Simulation summary

- InGa₂ScN₄ (No. 156), -1% uniaxial strain along [0001]: HSEsol calculated E_gap 2.25 eV
- brookite titania (No. 61): DFT (PBEsol) calculated E_gap 2.31 eV; vs experiment: band gap = 2.96 eV (brookite)
- PtAgCu₃ (No. 160), +2.4% biaxial strain in the (11-20) plane: LDA (VWN) density of states N(E) averaged over approximately EF ± 0.2 eV 0.343 states/eV per atom
- In₄AsN₃ (No. 215), +2.25% uniaxial strain along [111], other dimensions held: DFT (PBE) (remark: without LO-TO splitting) highest phonon wavenumber at q = 0 (without LO–TO splitting) 438 cm⁻¹
- LaSiGeTaO₈ (No. 119), +0.75% biaxial strain in the (100) plane: AM05 calculated minimum direct energy gap 3.111 eV
- hafnium titanate (No. 115): DFT (PBEsol) mass density 7.844 g/cc, unit-cell parameter a 3.462 Å, lattice constant c 5.127 Å; vs experiment: HfTiO4 (Pbcn): density = 7.21 g/cm³
- Ag₅LiF₆ (No. 164), -2% biaxial strain in the (0001) plane: PET-MAD-S 1.6 (machine-learned potential) mean atomic volume 12.8 A^3/atom
- TiNbN2 (I41/amd): PET-OMAD-S (machine-learned potential) mean atomic volume 9.9 A^3/atom
- BaSrZrTiO₆ (No. 85): rigid-ion Morse (force field) (remark: doubtful) compression modulus 171 GPa
- HfZr₃O₈ (No. 121), +1.5% biaxial strain in the (110) plane, other dimensions held: r2SCAN meta-GGA electron effective mass m* 0.87 m_0
- divanadium pentasulfide (No. 59), at 1.5 GPa: r2SCAN meta-GGA (remark: doubtful: it includes the strain energy of another functional's geometry) ΔH relative to Cmmm -78.92 meV atom⁻¹
- In2GeGa2Te5 (R3m): PET-OMat-S (machine-learned potential) mean atomic volume 28.4 A^3/atom
- rutile tellurium dioxide: r2SCAN meta-GGA frequency of the lowest Γ-point optical mode (negative values denote imaginary frequencies) -332.7 cm⁻¹
- MgHgS2 (R3m), +3% biaxial strain in the (0001) plane: PET-MAD-S 1.6 (machine-learned potential) mean atomic volume 25.2 A^3/atom
- Li₂FeP₂Se₆ (No. 149), on the lattice of Li2FeP2S6: DFT (PBEsol) (remark: doubtful) mean nearest-neighbour distance 2.285 Å, mean distance between the Se site and its first-shell neighbors 2.199 Å
- Te₃MoO₁₂ (No. 25): r2SCAN meta-GGA formation energy per atom -1.08 eV/atom